DFT results

Re single atom on pristine 1H-phase WSe2 monolayer, free-standing was studied in r²SCAN+rVV10 (remark: not checked against measurements; a lower state that displaces an atom of the sheet isn't counted), where its barrier to pass through the sheet from its deepest site equals 1.22 eV.